| formula | symmetry | method | volume [Å³/atom] |
|---|---|---|---|
| WCrRe2B2 | Fmm2 | r²SCAN | 11.2 |